Computed values

| Crystal | Case | Functional | Remark | Isotropic ³¹P hyperfine coupling constant [MHz] | ³¹P anisotropic hyperfine coupling constant b (A∥ = a + 2b) [MHz] |
|---|---|---|---|---|---|
| gallium phosphide | Mg–vacancy complex (Mg(Ga)–V(P)), charge -3, spin 1/2, about Cs symmetry, nucleus: P with 4 Ga at 2.33 to 2.43 Å, 2.43 Å from the atom with the most spin, mean of 2 alike | DD-PBE0 on HSE06 geometries | the isotropic part lacks core polarization | 64.1 | 7.53 |
| indium phosphide | P–Si complex (P(In)–Si(In)), charge +2, spin 1/2, about Cs symmetry, nucleus: P with 1 Si at 2.29 Å and 3 In at 2.62 Å, 3.78 Å from the atom with the most spin | HSE06 | the isotropic part lacks core polarization | 63.9 | 10.3 |